Task: estimate the PBEsol result for a Co atom occupying a Mn lattice site (CoMn) in CsCl-type NiMn (1 out of 16).
Answer: density of states within about 0.4 eV of the Fermi level 0.877 states/eV per atom, spin polarisation near the Fermi level -40.54 %, net spin moment of the cell 66.63 μB and largest spin moment on one atom 3.423 μB

Task: estimate the PBEsol result for ordered AlP0.5As0.5 (C2/m).
Answer: density of states within about 0.4 eV of the Fermi level 0.222 states/eV per atom